Calculated properties

monoclinic hafnium oxide, Ta_Hf defect
functional: HSE06 hybrid DFT
zero phonon line (hole capture at charge 0): 4.46 eV
relaxation energy (hole capture at charge 0): 0.91 eV
mean phonon energy (hole capture at charge 0): 80 meV
lower bound on the Huang Rhys factor (hole capture at charge 0): 11.4
classical barrier to nonradiative capture (hole capture at charge 0): 3.45 eV
emission peak if radiative (hole capture at charge 0): 3.55 eV

orthorhombic strontium plumbate(010) (space group Pnma), outermost layer half a layer of O, subsurface Pb, from the bulk band edges
functional: r2SCAN meta-GGA
electron affinity: 4.78 eV

HfZrO4 (HZO) (space group Pc), La_Zr-Y_Zr pair, long-range-ordered alloy
functional: r2SCAN meta-GGA
binding energy (positive if they attract) (La_Zr(0) + Y_Zr(0) → La_Zr–Y_Zr(0)): 0.17 eV
binding energy (positive if they attract) (La_Zr(-1) + Y_Zr(-1) → La_Zr–Y_Zr(-2)): -0.16 eV

In2S3 (space group I41/amd), Fe on In's site, site 16h at 0 0.02 0.67
functional: r2SCAN with HSE06 band edges
transition level above valence band (+3/+2): 0.07 eV
transition level below conduction band (+3/+2): 1.80 eV
transition level above valence band (+2/+1): 0.08 eV
transition level below conduction band (+2/+1): 1.79 eV
transition level above valence band (+1/0): 0.49 eV
transition level below conduction band (+1/0): 1.37 eV

α-quartz silica (space group P3221), S_O-S_O pair
functional: r2SCAN meta-GGA
remark: at or just beyond a band edge in HSE06
transition level above valence band (0/-1): 6.98 eV

orthorhombic lead zirconate(001), outermost layer Pb2O2, subsurface O, from the bulk band edges
functional: r2SCAN meta-GGA
ionization energy: 5.15 eV

triclinic magnesium pyrovanadate, Mg_i defect
functional: HSE06 hybrid DFT
zero phonon line (hole capture at charge +1): 2.36 eV
relaxation energy (hole capture at charge +1): 1.07 eV
emission peak if radiative (hole capture at charge +1): 1.29 eV
emission width at 300 K (hole capture at charge +1): 0.73 eV

Ba2BS6 (space group P21/c)
functional: r2SCAN+rVV10
nearest neighbours (B–S): 1.79 Å
nearest neighbours (S–S): 2.05 Å
nearest neighbours (Ba–S): 3.08 Å